DFT results

Ag1 Cu1 In2 Pd2 Zr2 (P-4m2, tetragonal) by r²SCAN → bulk modulus 137 GPa
Ga1 In1 S3 Se1 Zn1 (P1, triclinic) by r²SCAN → field gradient Vzz (Se) -19.3 ×10²¹ V/m², field gradient's asymmetry (Se) 0.41